{"compound": "stibnite antimony(III) sulfide", "space_group": "Pnma", "system": "sodium substituting for antimony (Na_Sb), 4c site, 6-fold coordinated by sulfur, average site–S distance 2.84 Å", "method": "DD-RSH-CAM", "Na–S nearest-neighbour bond length for charge +2 [angstrom]": 2.69, "Na off-site displacement, q = +2 [angstrom]": 1.69, "Na–S nearest-neighbour bond length for charge 0 [angstrom]": 2.79, "Na off-site displacement, q = 0 [angstrom]": 0.69, "Na–S nearest-neighbour bond length for charge -2 [angstrom]": 2.80, "Na off-site displacement, q = -2 [angstrom]": 0.27}